Computed values

Q: What does HSE06+rVV10 on r2SCAN+rVV10 geometries give for single Fe atom on freestanding pristine monolayer GaS (remark: the same calculation in r2SCAN+rVV10 missed its lab check)?
A: The adsorption energy at the most stable site, relative to the isolated atom (positive = bound) is 1.76 eV and the ETS − E_free atom for penetration through the sheet is -0.25 eV.

Q: What does rev-vdW-DF2 on r2SCAN+rVV10 geometries give for one O atom on free-standing pristine monolayer h-BN (remark: barely checked against measurements)?
A: The adsorption energy at the most favorable site (isolated-atom reference, positive if exothermic) is 1.94 eV and the energy relative to ½ O2 (at its deepest site) is 1.13 eV.

Task: estimate the r2SCAN+rVV10 result for individual Ta atom on a free-standing 1H-MoSe₂ monolayer in which O occupies one Se site of the upper Se plane (remark: this method missed its lab check; the atom pulls one of the sheet's from its place; a lower state that displaces an atom of the sheet isn't counted).
Answer: adsorption energy at the most stable site, relative to the isolated atom (positive = bound) 5.40 eV, most favourable site energy per Ta atom relative to bulk Ta 2.90 eV and most favourable site energy, adatom on the perfect sheet taken as zero -2.89 eV

Q: What does RPBE on rescaled r2SCAN geometries give for the Cu-In pair (Cu on Ag's site and In on Ag's site) in Ag in Fm-3m (108-site supercell, 4.13 Å apart, on lattice sites 4.11 Å apart, sharing 4 host neighbours) (remark: the same calculation in r2SCAN missed its lab check on indium's pairs in Cu and Ag)?
A: The E_bind (> 0 attractive, < 0 repulsive) is -0.006 eV.

Q: What does RPBE on rescaled r2SCAN geometries give for the pair of off-center substitutional O atoms on Ni sites in cubic nickel monoaluminide in Pm3̄m, no. 221 (CsCl structure, supercell of 108 sites, pair distance 2.36 Å vs 2.86 Å between their ideal sites, 2 shared host neighbours, one O with 4 Al neighbours, the second with 4 Al and 1 Ni) (remark: not checked against measurements; may include binding to the vacancy beside O; the interaction reaches far, so further shells and periodic images may matter)?
A: The E_bind (> 0 attractive, < 0 repulsive) is 0.729 eV.

Q: What does RPBE on rev-vdW-DF2 geometries give for single Ta atom on S-deficient freestanding monolayer 1H-NbS₂, one S atom removed from the top surface (remark: the same calculation in r2SCAN+rVV10 missed its lab check)?
A: The adsorption energy at the most stable site, relative to the isolated atom (positive = bound) is 6.54 eV, the ETS − E_free atom for penetration through the sheet is -4.80 eV, the most favourable site energy, adatom on the perfect sheet taken as zero is 0.44 eV and the relative energy of the pass-through transition state (zero: adatom on pristine sheet) is 2.18 eV.

Q: What does rev-vdW-DF2 on r2SCAN+rVV10 geometries give for single platinum atom on free-standing graphene with a V6 hexavacancy (one ring) (remark: the same calculation in r2SCAN+rVV10 missed its lab check)?
A: The adsorption energy at the most stable site, relative to the isolated atom (positive = bound) is 8.90 eV and the most favourable site energy, adatom on the perfect sheet taken as zero is -7.04 eV.

Q: What does RPBE on r2SCAN+rVV10 geometries give for single copper atom on free-standing graphene with a C monovacancy under a 2% biaxial tensile strain (remark: the same calculation in r2SCAN+rVV10 missed its lab check)?
A: The adsorption energy at the most stable site, relative to the isolated atom (positive = bound) is 3.43 eV, the ETS − E_free atom for penetration through the sheet is -2.21 eV, the most favourable site energy, adatom on the perfect sheet taken as zero is -3.48 eV and the relative energy of the pass-through transition state (zero: adatom on pristine sheet) is -2.26 eV.

Task: estimate the rev-vdW-DF2 on r2SCAN+rVV10 geometries result for Ir on free-standing graphene with an O_4 divacancy (O substituting rim carbons) (remark: the same calculation in r2SCAN+rVV10 missed its lab check; a lower state that displaces an atom of the sheet isn't counted).
Answer: adsorption energy at the most stable site, relative to the isolated atom (positive = bound) 2.99 eV and most favourable site energy, adatom on the perfect sheet taken as zero -1.49 eV

Task: estimate the rev-vdW-DF2 on r2SCAN+rVV10 geometries result for individual W atom on a free-standing 1H-WS₂ monolayer in which O occupies one S site of the upper S plane (remark: the same calculation in r2SCAN+rVV10 missed its lab check; a lower state that displaces an atom of the sheet isn't counted).
Answer: adsorption energy at the most stable site, relative to the isolated atom (positive = bound) 3.87 eV and most favourable site energy, adatom on the perfect sheet taken as zero -2.24 eV

Q: What does PBEsol on rescaled r2SCAN geometries give for the Pt–Pt solute pair (both atoms on Ni lattice sites) in orthorhombic nickel monosilicide in Pnma, no. 62 (structure type: MnP, supercell size: 96 sites) (remark: not checked against measurements)?
A: The binding energy of the lowest-energy configuration found (positive = attractive) is 0.002 eV.

Task: estimate the r2SCAN+rVV10 result for single Cu atom on freestanding pristine monolayer 1H-WS₂ (remark: this method missed its lab check).
Answer: adsorption energy at the most stable site, relative to the isolated atom (positive = bound) 1.45 eV, ETS − E_free atom for penetration through the sheet 3.02 eV, most favourable site energy per Cu atom relative to bulk Cu 2.69 eV and energy relative to bulk Cu at the transition state for passing through 7.16 eV

Task: estimate the r2SCAN+rVV10 result for one Ta atom on free-standing monolayer 1H-MoTe2 with two Te vacancies, one in each face and as close as they can be (remark: this method missed its lab check).
Answer: adsorption energy at the most stable site, relative to the isolated atom (positive = bound) 6.94 eV, ETS − E_free atom for penetration through the sheet -5.99 eV, most favourable site energy per Ta atom relative to bulk Ta 1.37 eV, energy relative to bulk Ta at the transition state for passing through 2.31 eV, most favourable site energy, adatom on the perfect sheet taken as zero -4.49 eV and relative energy of the pass-through transition state (zero: adatom on pristine sheet) -3.55 eV

Q: What does rev-vdW-DF2 on r2SCAN+rVV10 geometries give for one Na atom on substrate-free monolayer 1H-MoSe₂ with a Mo-centred vacancy including three of its first-shell Se atoms (cut from the top face) (remark: the same calculation in r2SCAN+rVV10 missed its lab check)?
A: The adsorption energy at the most stable site, relative to the isolated atom (positive = bound) is 2.08 eV, the ETS − E_free atom for penetration through the sheet is -0.79 eV, the most favourable site energy, adatom on the perfect sheet taken as zero is -1.21 eV and the relative energy of the pass-through transition state (zero: adatom on pristine sheet) is 0.08 eV.

Q: What does r2SCAN+rVV10 give for one Zn atom on suspended single-layer 1H-MoSe₂ with a vacancy cluster of one Mo plus its six nearest-neighbour Se atoms (remark: this method missed its lab check; the empty opening is metastable)?
A: The adsorption energy at the most stable site, relative to the isolated atom (positive = bound) is 3.38 eV, the most favourable site energy per Zn atom relative to bulk Zn is -1.70 eV and the most favourable site energy, adatom on the perfect sheet taken as zero is -3.18 eV.

Q: What does r2SCAN+rVV10 give for one Ti atom on free-standing monolayer 1H-MoS2 with two neighbouring S vacancies in the upper face (remark: this method missed its lab check)?
A: The adsorption energy at the most stable site, relative to the isolated atom (positive = bound) is 5.46 eV, the ETS − E_free atom for penetration through the sheet is -2.14 eV, the most favourable site energy per Ti atom relative to bulk Ti is -0.58 eV, the energy relative to bulk Ti at the transition state for passing through is 2.74 eV, the most favourable site energy, adatom on the perfect sheet taken as zero is -3.02 eV and the relative energy of the pass-through transition state (zero: adatom on pristine sheet) is 0.30 eV.

Q: What does HSE06+rVV10 on r2SCAN+rVV10 geometries give for one Co atom on free-standing monolayer h-BN with a single B vacancy whose 3 rim atoms are replaced by O (remark: the same calculation in r2SCAN+rVV10 missed its lab check)?
A: The adsorption energy at the most stable site, relative to the isolated atom (positive = bound) is 0.45 eV, the ETS − E_free atom for penetration through the sheet is 1.95 eV, the most favourable site energy, adatom on the perfect sheet taken as zero is -0.18 eV and the relative energy of the pass-through transition state (zero: adatom on pristine sheet) is 2.22 eV.

Task: estimate the RPBE on r2SCAN+rVV10 geometries result for single Ti atom on a suspended 1T-PtSe₂ monolayer containing a single Pt vacancy (remark: the same calculation in r2SCAN+rVV10 missed its lab check; may not be converged; the atom pulls one of the sheet's from its place; a much deeper state that heals the lattice may be missing).
Answer: adsorption energy at the most stable site, relative to the isolated atom (positive = bound) 9.58 eV

Q: What does HSE06+rVV10 on r2SCAN+rVV10 geometries give for one Pb atom on a free-standing h-BN monolayer with a four-atom vacancy (one B atom plus its three nearest neighbors removed) (remark: the same calculation in r2SCAN+rVV10 missed its lab check)?
A: The adsorption energy at the most stable site, relative to the isolated atom (positive = bound) is 0.96 eV and the most favourable site energy, adatom on the perfect sheet taken as zero is -0.45 eV.

Task: estimate the RPBE on r2SCAN+rVV10 geometries result for lone chromium adatom on suspended monolayer graphene with a carbon monovacancy (remark: the same calculation in r2SCAN+rVV10 missed its lab check).
Answer: adsorption energy at the most stable site, relative to the isolated atom (positive = bound) 5.63 eV, ETS − E_free atom for penetration through the sheet -2.40 eV, most favourable site energy, adatom on the perfect sheet taken as zero -5.68 eV and relative energy of the pass-through transition state (zero: adatom on pristine sheet) -2.45 eV

Q: What does PBEsol on rescaled r2SCAN geometries give for the H-H pair (interstitial H) in Al in Fm-3m (108-site supercell, 1.99 Å apart, sharing 2 host neighbours, each H beside 4 Al) (remark: not checked against measurements; takes r2SCAN's k-mesh correction, which is too large for this functional)?
A: The E_bind (> 0 attractive, < 0 repulsive) is 0.066 eV.

Task: estimate the HSE06+rVV10 on r2SCAN+rVV10 geometries result for one Fe atom on free-standing graphene with a 21.8° tilt boundary of pentagons and heptagons (remark: the same calculation in r2SCAN+rVV10 missed its lab check).
Answer: adsorption energy at the most stable site, relative to the isolated atom (positive = bound) 0.64 eV, ETS − E_free atom for penetration through the sheet 4.16 eV, most favourable site energy, adatom on the perfect sheet taken as zero -0.50 eV and relative energy of the pass-through transition state (zero: adatom on pristine sheet) 4.30 eV

Task: estimate the rev-vdW-DF2 on r2SCAN+rVV10 geometries result for single Ga atom on freestanding 1H-MoS₂ monolayer with two adjacent S vacancies in the top S layer (remark: the same calculation in r2SCAN+rVV10 missed its lab check).
Answer: adsorption energy at the most stable site, relative to the isolated atom (positive = bound) 2.47 eV, ETS − E_free atom for penetration through the sheet 1.22 eV, most favourable site energy, adatom on the perfect sheet taken as zero -1.15 eV and relative energy of the pass-through transition state (zero: adatom on pristine sheet) 2.54 eV

Task: estimate the rev-vdW-DF2 on r2SCAN+rVV10 geometries result for single aluminum atom on free-standing graphene with a C monovacancy under a 4% biaxial tensile strain (remark: the same calculation in r2SCAN+rVV10 missed its lab check).
Answer: adsorption energy at the most stable site, relative to the isolated atom (positive = bound) 6.81 eV, ETS − E_free atom for penetration through the sheet -6.71 eV, most favourable site energy, adatom on the perfect sheet taken as zero -5.35 eV and relative energy of the pass-through transition state (zero: adatom on pristine sheet) -5.26 eV

Q: What does HSE06+rVV10 on r2SCAN+rVV10 geometries give for one Mo atom on free-standing intact monolayer h-BN under 2% biaxial tension (remark: the same calculation in r2SCAN+rVV10 missed its lab check)?
A: The adsorption energy at the most stable site, relative to the isolated atom (positive = bound) is 0.24 eV and the ETS − E_free atom for penetration through the sheet is 5.48 eV.

Task: estimate the RPBE on r2SCAN+rVV10 geometries result for single Bi atom on freestanding pristine monolayer 1H-WSe₂ (remark: the same calculation in r2SCAN+rVV10 missed its lab check).
Answer: adsorption energy at the most stable site, relative to the isolated atom (positive = bound) -0.06 eV and ETS − E_free atom for penetration through the sheet 7.15 eV

Task: estimate the rev-vdW-DF2 on r2SCAN+rVV10 geometries result for single V adatom on a free-standing pristine 1T-PtS₂ monolayer (remark: the same calculation in r2SCAN+rVV10 missed its lab check).
Answer: adsorption energy at the most stable site, relative to the isolated atom (positive = bound) 5.06 eV and ETS − E_free atom for penetration through the sheet -3.36 eV

Q: What does rev-vdW-DF2 on r2SCAN+rVV10 geometries give for single Sr atom on freestanding pristine monolayer GaS (remark: the same calculation in r2SCAN+rVV10 missed its lab check)?
A: The adsorption energy at the most stable site, relative to the isolated atom (positive = bound) is 1.51 eV and the ETS − E_free atom for penetration through the sheet is 1.81 eV.

Task: estimate the RPBE on r2SCAN+rVV10 geometries result for a single Au atom on a free-standing 1H-MoS₂ sheet one layer thick, with one S vacancy on its upper face, stretched 2% biaxially (remark: the same calculation in r2SCAN+rVV10 missed its lab check).
Answer: adsorption energy at the most stable site, relative to the isolated atom (positive = bound) 2.15 eV, ETS − E_free atom for penetration through the sheet 3.05 eV, most favourable site energy, adatom on the perfect sheet taken as zero -1.80 eV and relative energy of the pass-through transition state (zero: adatom on pristine sheet) 3.40 eV

Q: What does RPBE on r2SCAN+rVV10 geometries give for one Co atom on suspended single-layer 1H-WSe₂ with a vacancy cluster of one W plus its six nearest-neighbour Se atoms (remark: the same calculation in r2SCAN+rVV10 missed its lab check; the empty opening is metastable)?
A: The adsorption energy at the most stable site, relative to the isolated atom (positive = bound) is 4.50 eV and the most favourable site energy, adatom on the perfect sheet taken as zero is -3.20 eV.

Task: estimate the r2SCAN+rVV10 result for one Y atom on suspended single-layer 1T-TiS₂ with a closest-spaced pair of V_S, one per face (remark: this method missed its lab check; includes a lasting relaxation of the sheet; the empty opening is metastable).
Answer: adsorption energy at the most stable site, relative to the isolated atom (positive = bound) 5.98 eV, ETS − E_free atom for penetration through the sheet -4.95 eV, most favourable site energy per Y atom relative to bulk Y -1.65 eV, energy relative to bulk Y at the transition state for passing through -0.61 eV, most favourable site energy, adatom on the perfect sheet taken as zero 0.57 eV and relative energy of the pass-through transition state (zero: adatom on pristine sheet) 1.60 eV

Q: What does RPBE on rescaled r2SCAN geometries give for the interstitial C-C pair in cubic rhodium in Fm3̄m, no. 225 (supercell with 108 lattice sites) (remark: not checked against measurements)?
A: The binding energy of the lowest-energy configuration found (positive = attractive) is -0.020 eV.